First-principles data

We ran PET-MAD-S 1.6 (machine-learned potential) on V2Ru3In intermetallic in P4/mmm, #123 and found that its formation energy from the elements is -0.30 eV/atom.